Computed values

(01-15)-oriented rhombohedral Ti$_{2}$B$_{2}$C surface [R-3m, no. 166]
functional: r2SCAN
surface energy: 2.58 J/m²

(111)-oriented tetragonal dimolybdenum boride surface [I4/m, no. 87]
functional: r2SCAN
surface energy: 3.40 J/m²